{"compound": "diamond-cubic Ge", "space_group": "Fd-3m", "system": "Fe_Ge, net spin 5 μB at charge -1 and 4 μB at charge -2", "method": "DD-r2SCAN", "mass-weighted displacement ΔQ between the charge states (-1/-2) [amu^½ Å]": 1.02, "largest displacement of an atom between the charge states (-1/-2) [Å]": 0.03}
{"compound": "monoclinic HfO₂", "space_group": "P2₁/c", "system": "vanadium in an interstitial position, in the lowest form on its migration path", "method": "HSE06", "remark": "a rival form or path lies close; not checked against measurements", "relaxation volume (charge +2, Fermi level at the valence band top) [Å³]": 7.1, "relaxation volume (charge +2, Fermi level at the conduction band bottom) [Å³]": 7.2}
{"compound": "stepped H-terminated 4H-SiC(000-1) surface with bilayer-high steps", "system": "reaction SiH2Cl2(g) + H* → SiH2Cl* + HCl(g) (exchange with a surface group; the two bonds swap partners) at a surface Si atom at a step's edge, 2.62 nm² cell", "method": "ωB97M-V//r2SCAN+rVV10 with a CCSD(T) cluster correction", "remark": "not checked against measurements", "adsorption energy before reaction (negative if bound) [eV]": -0.44, "reaction energy (from the separated reactants to the separated products) [eV]": 0.85, "reaction energy (from the separated reactants to the adsorbed products, before desorption) [eV]": 0.64, "desorption energy of the gaseous product [eV]": 0.21}
{"compound": "P21/c HfO₂ with 75% Zr on the cation sublattice in a layered arrangement that sequentially fills neighboring cation planes normal to the polar-phase a axis", "system": "stress-free, Zr24Hf8O64 cell", "method": "HSE06 on r2SCAN+rVV10 geometries", "remark": "not checked against measurements", "highest filled level relative to the polar Pca21 phase's (aligned at the anions) [eV]": 0.01, "lowest empty level relative to the polar Pca21 phase's (aligned at the anions) [eV]": -0.34}
{"compound": "beta-Si₃N₄", "system": "Nᵢ, net spin 1 μB at charge -2 and 0 μB at charge -3, in a metastable form at charge -3", "method": "HSE06 + one-dimensional multiphonon theory", "remark": "one charge is never the lowest (negative U); the repulsion is overstated; depends on where the coupling is taken; such values missed their lab check badly, and real capture can be far faster", "direct multiphonon capture cross-section at 300 K (electron capture at charge -2) [cm²]": 6.7e-21, "direct multiphonon capture cross-section at 150 K (electron capture at charge -2) [cm²]": 2e-22, "direct multiphonon capture cross-section at 450 K (electron capture at charge -2) [cm²]": 3.4e-20, "direct multiphonon capture coefficient at 300 K (electron capture at charge -2) [cm³/s]": 9.2e-14, "activation energy of the capture cross-section near 300 K (electron capture at charge -2) [eV]": 0.11}
{"compound": "reaction HCl* + O* → OH* + Cl* on Si-terminated C49-TiSi2(021) (axes a < c < b)", "method": "optB88-vdW//rev-vdW-DF2", "remark": "not checked against measurements", "reaction energy (each species adsorbed separately) [eV]": -1.16}
{"compound": "polar Pca2₁ phase of ZrO₂ with 6.25 cat.% Co and compensating vacancies on 3.12% of O sites", "system": "stress-free, one quasi-random Zr30Co2O62 cell", "method": "r2SCAN+rVV10", "effective coordination number of Co": 5.4, "mean bond length of Co [Å]": 2.110, "effective coordination number of Zr": 6.6, "mean bond length of Zr [Å]": 2.138, "effective coordination number of O": 3.4, "mean bond length of O [Å]": 2.136}
{"compound": "Ta(CH₃NCH₂)* → Ta* + CH₃NCH₂* on the Al-terminated (110) surface of Al₃Ta", "method": "rev-vdW-DF2", "remark": "this method puts whole depositions too far uphill", "reaction energy (each species adsorbed separately) [eV]": 1.10}
{"compound": "fragmentation of a free CrF molecule into Cr⁺ + F⁻ by inelastic electron scattering", "method": "PBE0-D3(BJ)//ωB97X-D3(BJ)", "remark": "not checked against measurements", "thermochemical threshold energy at 0 K [eV]": 8.60}
{"compound": "InGaZnO₄", "space_group": "P2/m", "system": "In_Zn, with its cations ordered, in its lowest form at each charge", "method": "r2SCAN", "remark": "not checked against measurements", "lowest principal value of the elastic dipole (positive if it expands the crystal) (charge +1, Fermi level at the valence band top) [eV]": 6.5, "middle principal value of the elastic dipole (positive if it expands the crystal) (charge +1, Fermi level at the valence band top) [eV]": 8.7, "highest principal value of the elastic dipole (positive if it expands the crystal) (charge +1, Fermi level at the valence band top) [eV]": 12.7}
{"compound": "ligand-exchange pathway from MoF₅ + Si₂H₆ to MoHF₄ + SiH₃SiH₂F in the gas phase", "method": "transition-state theory with Eckart tunneling on r2SCAN-D4//ωB97X-D3(BJ) (ωB97X-V for some structures)", "remark": "not checked against measurements", "log10 of the rate constant in cm³ molecule⁻¹ s⁻¹ (100 °C, high-pressure limit)": -20.5, "log10 of the rate constant in cm³ molecule⁻¹ s⁻¹ (200 °C, high-pressure limit)": -19.3, "log10 of the rate constant in cm³ molecule⁻¹ s⁻¹ (300 °C, high-pressure limit)": -18.4, "log10 of the rate constant in cm³ molecule⁻¹ s⁻¹ (400 °C, high-pressure limit)": -17.8}
{"compound": "gas-phase dissociative electron attachment e⁻ + SiMe2F2 → SiMeF2⁻ + CH3", "method": "r2SCAN-D4//ωB97X-D3(BJ)", "remark": "not checked against measurements", "thermochemical threshold energy at 0 K [eV]": 2.48}
{"compound": "Al₅W", "space_group": "P6₃22", "system": "W_Al, site of multiplicity 2 and symmetry 3.2, lowest such form found", "method": "PBEsol + dilute-defect thermodynamics with r2SCAN vibrations", "remark": "not checked against measurements", "log10 of the equilibrium concentration per lattice site at 400 °C (stoichiometric crystal)": -10.8, "log10 of the equilibrium concentration per lattice site at 400 °C (0.2 at.% excess Al)": -18.6, "log10 of the equilibrium concentration per lattice site at 400 °C (0.2 at.% excess W)": -2.7}
{"compound": "gas-phase reaction ZnH(OtBu) → Zn(OtBu) + H", "method": "ωB97M-V//PBE0-D3(BJ)", "bond dissociation enthalpy at 298 K [kJ/mol]": 343.1, "Gibbs energy of reaction at 298 K and 1 bar [kJ/mol]": 309, "Gibbs energy of reaction at 500 K and 1 bar [kJ/mol]": 286, "Gibbs energy of reaction at 700 K and 1 bar [kJ/mol]": 262}
{"compound": "amorphous SiBCN with 8 at.% H (Si₂₈B₂₄N₅₄C₈H₁₀ model)", "system": "reaction B-C + HF → B-F + H-C of one molecule with one B-C bond, at one 1.57 Å bond picked as typical, with the attacked B bonded to 2 N and 1 C, and the leaving C to 2 B and 2 Si at angles of 108°, 113° and 114° to the bond", "method": "rev-vdW-DF2 on r2SCAN+rVV10 geometries", "remark": "the same calculation in r2SCAN+rVV10 missed its lab check on reaction energies; the glass is a bond-switching model; this glass's gap and easiest reactions may be those of defects; the molecule splits at another bond first", "reaction energy (from the free gas and the empty glass, negative if favourable) [eV]": -0.71}
{"compound": "bare Co(0001) slab", "system": "Cl atom (bonded to 3 Co of the surface; one of 2 alike) of reacted Si(nPr)Cl3 (split into C3H7ClSi (on Co) and 2 × Cl (on Co)), coverage 1.19 per nm²", "method": "PBEsol ΔSCF on r2SCAN+rVV10 geometries", "remark": "not checked against measurements; other products may be lower", "core-level Cl 2p3/2 binding-energy shift (relative to Cl bonded to Si in gaseous Si(nPr)Cl3, after adding the adsorbate-free surface's work function) [eV]": -2.24}
{"compound": "bare W(110)", "system": "reaction AlEt3 → AlEt2* + Et* (AlEt3 = triethylaluminium), 1.13 nm² cell", "method": "RPBE//r2SCAN+rVV10", "remark": "r2SCAN+rVV10 missed its lab check on barriers; a lower path may exist; the saddle may be that of another motion", "transition-state energy (relative to the separated reactants) [eV]": -0.47, "largest barrier from a minimum on the path itself [eV]": 0.06}
{"compound": "amorphous Zn₂SiO₄ with one added Cu atom", "system": "charge +2, Fermi level at mid-gap, mean over cells' lowest sites", "method": "r2SCAN+rVV10 on r2SCAN geometries", "remark": "not checked against measurements; a learned potential made the glass", "solution energy (against bulk Cu) [eV]": 0.52, "solution energy (against a free Cu atom) [eV]": -3.62}
{"compound": "gas-phase reaction Al(N(CH3)2)2(acac) → Al(N(CH3)2)(CH3N)(acac) + CH3", "system": "acac: acetylacetonate", "method": "PBE0-D3(BJ)", "remark": "not checked against measurements", "reaction enthalpy at 298 K [kJ/mol]": 353.8, "reaction entropy at 298 K and 1 bar [J/(mol K)]": 192}
{"compound": "gas-phase reaction Ir(acac)(chd) → Ir(acac) + chd", "system": "acac: acetylacetonato, chd: 1,3-cyclohexadiene", "method": "r2SCAN-D4//PBE0-D3(BJ)", "remark": "not checked against measurements", "bond dissociation enthalpy at 298 K [kJ/mol]": 411.5}
{"compound": "Si–N bond cleavage by aqueous HF₂⁻ in the silicon nitride cluster model Si(NH₂)₂F-NHSiH₃", "system": "no further explicit waters, etchant at 1 mol/L, associative path", "method": "DLPNO-CCSD(T)/CBS//B3LYP-D4 plus ωB97M-V/SMD solvation", "remark": "this method missed its lab check; with so few waters the separated reactants lie too high, so the etchant seems too reactive", "Gibbs energy of the product complex relative to the separated reactants (25 °C) [kJ/mol]": -54.3}
{"compound": "amorphous In-Zn oxide (In:Zn = 1:5)", "system": "Zn atom (bonded to 4 O; 3.68 Å from the defect) at an O vacancy holding two H (charge +2; as one H on metal and a hydroxyl; the missing O was bonded to 1 In and 3 Zn; nearest metals Zn at 1.9 Å, Zn at 2.2 Å, In at 2.3 Å, Zn at 2.8 Å and Zn at 3.1 Å)", "method": "r2SCAN", "remark": "such values missed their lab check; a learned potential made the glass", "quadrupole coupling C_Q of ⁶⁷Zn [MHz]": 17.9, "field-gradient asymmetry η": 0.84}
{"compound": "SrZn₅", "space_group": "Pnma", "system": "r2SCAN structure, axes b < c < a", "method": "PBEsol + Boltzmann transport with a constant mean free path", "remark": "the same calculation in r2SCAN missed its lab check; a component's sign depends on the scattering that is assumed", "ordinary weak-field Hall coefficient at 295 K (negative if electron-like) (field along a) [×10⁻¹⁰ m³/C]": 3.07, "ordinary weak-field Hall coefficient at 295 K (negative if electron-like) (field along b) [×10⁻¹⁰ m³/C]": 1.84, "ordinary weak-field Hall coefficient at 295 K (negative if electron-like) (field along c) [×10⁻¹⁰ m³/C]": 3.10, "ordinary weak-field Hall coefficient at 295 K (negative if electron-like) (averaged over directions) [×10⁻¹⁰ m³/C]": 2.67}
{"compound": "bare Cu(111)", "system": "reaction HfCp(NMe2)3 → C11H22HfN3* + H* (by C-H scission; HfCp(NMe2)3 = (cyclopentadienyl)tris(dimethylamido)hafnium) at a full inhibitor layer of iodoethane (bound by EtI → C2H5* + I*; 2.7 per nm²), less one molecule per cell,, 1.48 nm² cell", "method": "optB88-vdW//r2SCAN+rVV10", "remark": "not checked against measurements; a product has no bond to the surface, and might desorb", "reaction energy (from the separated reactants to the adsorbed products) [eV]": -0.68}
{"compound": "amorphous SiO₂ with 4.1 OH/nm²", "system": "MoCl5 adsorbed on a full inhibitor layer of butyltrihydroxysilane (bound by Si(nBu)(OH)3 + H* → SiC4H11O2* + H2O; 2.8 per nm²), less one molecule per cell,, 1.45 nm² cell, gas at 10 Pa", "method": "transition-state theory on r2SCAN+rVV10", "remark": "not checked against measurements; one patch of a glass that a learned potential made; the slab has a lower form; with estimated vibrations", "log10 of the equilibrium fractional coverage by the intact molecule, ignoring reactions (400 °C)": -4.3}
{"compound": "Li₂PdGa", "space_group": "F-43m", "system": "(110) top surface, current in that plane and perpendicular to [1-10], single crystal with fully diffuse surfaces", "method": "r2SCAN + a Boltzmann size-effect model", "remark": "not checked against measurements; its bulk resistivity comes from a calculation that missed its lab check", "thin-film resistivity at 295 K (5 nm thick) [μΩ cm]": 16.4, "thin-film resistivity at 295 K (10 nm thick) [μΩ cm]": 12.7, "thin-film resistivity at 295 K (20 nm thick) [μΩ cm]": 10.7}
{"compound": "clean Si(001)-2×1", "system": "reaction AsH3(g) → AsH2* + H* (dissociative adsorption; AsH2 goes to the Si atom and H to the Ge atom) at the two atoms of one dimer (bare Si and bare Ge), 2.36 nm² cell", "method": "HSE06-D3(BJ)//r2SCAN+rVV10", "remark": "not checked against measurements", "adsorption energy before reaction (negative if bound) [eV]": -1.26, "reaction energy (from the separated reactants to the product) [eV]": -2.18}
{"compound": "Rh(C₂H₄)F₅(ads) → RhF₅(ads) + C₂H₄(ads) on Rh(111)", "method": "RPBE//rev-vdW-DF2", "activation barrier from the adsorbed reactant [eV]": 1.57}
{"compound": "amorphous Ga₂O₃", "system": "Ga atom (neighbours O at 1.89, 1.91, 2.03 and 2.06 Å; H at 1.52 Å; nearest metal Ga at 2.84 Å; 1.52 Å from the defect) at an O vacancy holding one H (charge -1; as H on metal; the missing O was bonded to 3 Ga; nearest metals Ga at 1.6 Å, Ga at 1.6 Å, Ga at 2.1 Å, Ga at 3.3 Å and Ga at 3.4 Å)", "method": "LAK ΔSCF on r2SCAN geometries", "remark": "not checked against measurements; a learned potential made the glass; metals trap two of the electrons, and in HSE06 such forms are almost never as stable as charge +1; without the cell's charged background, about 0.2 eV higher per unit of positive charge", "core-level Ga 2p binding-energy shift (relative to its element's mean in the defect-free film) [eV]": -0.32}
{"compound": "the aqueous cleavage of the Si-H bond of Si(OSiH3)3-H (a cluster model of silicon's native oxide) by H2F3⁻", "system": "3 further explicit waters, etchant at 1 mol/L, associative path", "method": "LC-ωPBE-D3(BJ)/SMD//B3LYP-D4", "remark": "this method missed its lab check", "Gibbs energy of the product complex relative to the separated reactants (25 °C) [kJ/mol]": -65.0}
{"compound": "amorphous Ga-Zn-O with Ga:Zn = 2:1", "system": "metal with a share of the trapped electrons at interstitial H (charge -1; with two electrons trapped on metals)", "method": "HSE06 ΔSCF on r2SCAN geometries", "remark": "not checked against measurements; a learned potential made the glass; most sites include a lasting rearrangement of the glass; most sites are probably less stable than at charge +1", "scatter (1σ) of the core-level Ga 2p binding-energy shift (over 7 sites where that is Ga) [eV]": 0.25}
{"compound": "the sublimation Al2(dmap)2(Me)4(s) → Al2(dmap)2(Me)4(g)", "system": "molecular crystal, space group P21/c, 4 formula units per primitive cell, hypothetical packing copied from the In analogue, an ordered model of a disordered crystal", "method": "PBE0-D4//rev-vdW-DF2", "remark": "the same calculation in rev-vdW-DF2 missed its lab check on differences between like compounds", "static sublimation energy (no vibrations) [kJ/mol]": 103.7, "sublimation enthalpy at 298 K (estimated as the static energy minus 2RT) [kJ/mol]": 98.8, "D4 dispersion part of the static sublimation energy [kJ/mol]": 112.9}